compound & symmetry & case & functional & remark & result \\
\hline
ordered CsCl₀.₅Br₀.₅ & P4/mmm, #123 & - & MACE-MPA-0 (machine-learned potential) & - & elastic stiffness constant C44 3.61 GPa; Voigt-Reuss-Hill Poisson ratio ν_VRH 0.306; longitudinal sound speed in the polycrystalline material 2.375 km s⁻¹; transverse wave speed cT in a polycrystalline solid 1.256 km s⁻¹; Debye temperature from elastic constants 122.6 K \\
ordered Ge₀.₂₅Si₀.₇₅ & C2, #5 & -4.5% biaxial strain in the (001) plane & PBEsol & - & longest center-to-vertex distance in the Ge coordination polyhedron 2.430 Å; ε⊥ (normal to the (001) plane) 3.229 % \\
Sr2FeVO6 & P4/mmm & at 16 GPa & r²SCAN & - & magnetic moment 0.33 μB/atom \\
Na₂TaNbO₆ & R3, #146 & +1.5% biaxial strain in the (0001) plane & PBE & - & strain energy 5.103 meV/atom; average in-plane stress (tensile positive) 4.039 GPa \\
ZnSiN₂ & P3m1, #156 & +1.5% biaxial strain in the (0001) plane & HSE06@PBE & - & calculated VBM–CBM gap 2.09 eV \\
Cs₂Co₃N₂S & P6/mmm, #191 & - & revPBE & - & density of states N(E) averaged over approximately EF ± 0.2 eV 0.901 states/eV per atom; spin polarization near the Fermi level -30.99 %; largest single-site spin moment (m_max) 1.799 Bohr magnetons \\
WNb₂CN₂ & C2, #5 & - & PET-MAD-S 1.6 (machine-learned potential) & - & G_VRH 196.9 GPa; aggregate Young's modulus Y (VRH) 475.3 GPa; Voigt-Reuss-Hill Poisson ratio ν_VRH 0.207; longitudinal sound speed in the polycrystalline material 7.120 km s⁻¹; transverse wave speed cT in a polycrystalline solid 4.329 km s⁻¹; Debye temperature from elastic constants 644.4 K \\
WNbS4 & P-6m2 & - & PBE & doubtful: it includes the strain energy of another functional's geometry & enthalpy of formation -0.94 eV atom⁻¹ \\